Simulation summary

transition-state theory on CCSD(T)//PBE0-D3(BJ) with Lindemann falloff gives the gas-phase reaction vtms → SiH(CH3)3 + C2H2 (vtms: vinyltrimethylsilane, SiC5H12) (remark: the same calculation in ωB97M-V missed its lab check on main-group rates) a log10 of the rate constant in s⁻¹ (300 °C, in 100 Pa of N2) of -21.3. rev-vdW-DF2//r²SCAN+rVV10 gives the reaction HfCl4 → HfCl3* + Cl* at a full inhibitor layer of acetylacetone (enol) (bound by Hacac → C5H7O2* + ½ H2; 3.4 per nm²) on bare TiN(100) (1.78 nm² cell) (remark: not checked against measurements; from a constrained structure, not a true saddle) a transition-state energy (relative to the separated reactants) of 0.64 eV, an activation barrier (from the adsorbed state) of 0.97 eV and a shift of the transition-state energy by the inhibitor (inhibited less uninhibited surface, each at its best site) of 2.31 eV.